Computed values

Compound, Space group, System, Method, Remark, Result
MnMg2Se3, No. 44, -, PET-OMat-S+D3(BJ) (machine-learned potential), not the ground state, shear modulus (VRH average) 12.89 GPa; Young's modulus (Voigt–Reuss–Hill average) 35.68 GPa; Hill-averaged Poisson ratio 0.384; longitudinal wave speed cL in a polycrystal 4.283 km/s; isotropic aggregate VS 1.861 km/s; ΘD (elastic) 213.2 K
VTaN, No. 156, "Mo_Ta, 1 in 9", r²SCAN+SOC, -, substitution energy 0.96 eV
GaMnMg2N4, No. 31, -, HISS, -, calculated Eg 2.20 eV
YPtSi, Pnma, "Zr substituting for Y, 1 in 8", DFT-r2SCAN, -, lattice parameter a 6.978 Å; b lattice parameter 4.263 Å; unit cell dimension c 7.412 Å; average nearest-neighbor distance at the 16-coordinate dopant site 3.175 Å; volume change per atom -1.304 %
post-perovskite MgGeO3, -, "Au_Ge, 1 in 6", PBEsol+SOC, "doubtful: the moment doesn't fit the electron count, so bands are partly filled on this k-mesh", total magnetic moment per cell 0.858 Bohr magnetons; maximum site-projected spin moment 0.330 Bohr magnetons; maximum absolute local orbital moment 0.070 Bohr magnetons
AuPt12Sb3, No. 123, "Zn_Pt (site 1 of 5), 1 in 24", MACE-MPA-0 (machine-learned potential), -, substitution energy -1.07 eV
Bi8Te3, R-3m, -, rVV10, -, bulk elastic modulus 34 GPa
Al2AuZr, No. 123, "Li_Au, 1 in 8", DFT-HSE06, -, average DOS within approximately ±0.4 eV of the Fermi level 0.335 states/eV per atom
HgCd3Se2Te2, No. 6, "Cl_Se (next to 3 Cd and 1 Hg), 1 in 8", PBEsol+D3(BJ), -, calculated energy gap between occupied and unoccupied states 0.000 eV
Ti3V3C5N, P4/mmm, "neutral C vacancy (site 1 of 3), 48-atom cell, from the pure elements", DFT-PBEsol, -, E_form 0.46 eV
ZnMg5, No. 155, "V_Zn^{0}, 48-atom cell", OFR2, doubtful, average DOS within approximately ±0.4 eV of the Fermi level 0.342 states/eV per atom
MgTe2, No. 58, "Se_Te, 1 in 32", DFT-HSE06, doubtful: it includes the strain energy of another functional's geometry, substitution energy -0.28 eV
Ta2ScYO8, No. 3, "H_i^{0}, 24-atom cell, from the pure elements", DFT (LDA), doubtful: it includes the strain energy of another functional's geometry, E_form 1.43 eV
Al3InAs4, No. 156, "Al_In^{0}, 32-atom cell", DFT-HSE06, -, calculated maximum gap around the Fermi energy 2.016 eV; calculated energy gap between occupied and unoccupied states 2.016 eV
Zn4CdTe5, No. 8, "Te_i^{0}, 30-atom cell", DFT-r2SCAN, -, max. displacement of host atoms 1.293 Å
VS2N3Br2, P-1, "neutral S-on-N antisite (site 2 of 3), 32-atom cell", rVV10, "doubtful: differences from other cells or methods may come from unequal k-meshes, smearings or other settings", maximum site-projected spin moment 0.783 Bohr magnetons
Hf6CN2, No. 162, "(11-20) surface, 8.3 Å film", DFT-PBEsol, doubtful, average DOS within approximately ±0.2 eV of the Fermi level 1.071 states/eV per atom
Ga2CuAsSe2, No. 36, "(0 1 0) surface, 10.3 Å film", SOGGA, -, electron affinity (EA) 4.04 eV
GaRh6Cr, No. 123, "Cr_Ga^{0}, 32-atom cell, from the pure elements", DFT-PBEsol, -, E_form 0.82 eV
Ti4SiCN, No. 36, -, HSEsol, -, calculated Eg 0.00 eV
Sc6PtSe2, P-62m, "neutral Sc vacancy (11-fold site), 27-atom cell", optB88-vdW, -, average DOS within approximately ±0.4 eV of the Fermi level 1.065 states/eV per atom
Sn3VS8, No. 166, "Te_S (next to 3 Sn), 1 in 16", DFT-PBEsol, -, average DOS within approximately ±0.4 eV of the Fermi level 0.385 states/eV per atom; spin polarization P close to the Fermi level 10.71 %; total magnetic moment per cell 1.3 Bohr magnetons; maximum site-projected spin moment 1.008 Bohr magnetons
Fe2Pt2Pd5, C2/m, -, DFT-r2SCAN, -, magnetic moment per atom 0.97 μB per atom
chalcopyrite CdGeP2, No. 122, -, DFT-PBEsol, -, shear modulus (VRH average) 37.31 GPa; Young's modulus (Voigt–Reuss–Hill average) 95.98 GPa; elastic constant C11 111.0 GPa; elastic constant C12 57.13 GPa; elastic constant C13 59.26 GPa; elastic constant C33 101.2 GPa